Crystal	Space group	System	Theory	Remark	Si-29 contact hyperfine constant [MHz]	Axial component b of the ²⁹Si hyperfine tensor (A∥ = a + 2b) [MHz]
diamond cubic Si	Fd-3m	substitutional silver atom, charge -2, spin 1/2, about C1 symmetry, nucleus: Si with 3 Si at 2.31 to 2.36 Å and 1 Ag at 2.40 Å, 3.79 Å from the atom with the most spin	PBEsol on HSE06 geometries	the isotropic part lacks core polarization	-60.5	-12.8